DFT results

## CdPd6Au [P4/mmm, No. 123]
SevenNet-0 (machine-learned potential) results
remark: without LO-TO splitting
maximum zone-center phonon frequency (no LO-TO splitting): 159 cm^-1